DFT results

| crystal | case | functional | remark | core-level As 3d5/2 binding energy (from the vacuum level of the adsorbate-free surface, calibrated to one measured line) [eV] |
|---|---|---|---|---|
| pristine GaAs(110) | surface As atom (bonded to 3 Ga, and to Ta of the adsorbate; 0.1 Å below the adsorbate-free surface's top heavy atom) beside intact adsorbed Ta(NMe2)5, coverage 0.74 × 10¹⁴ cm⁻² | r²SCAN ΔSCF on r²SCAN+rVV10 geometries | its lab check passed, but had no case like this; its calibration, in a metal, may not carry over | 45.40 |